optB86b-vdW on r2SCAN geometries run on hexagonal molybdenum carbide MoC in P-6m2, Hf diffusion by exchange with a vacancy, Mo-site species + V_Mo pair, chemical-potential range cut off by elemental precipitation or spontaneous vacancies, stability against other compounds not imposed (remark: the same calculation in r2SCAN missed its lab check; diffusion in real samples may be far faster) finished: diffusion activation energy at the equilibrium vacancy concentration under Mo-rich conditions = 8.75 eV, diffusion activation energy at the equilibrium vacancy concentration under C-rich conditions = 8.30 eV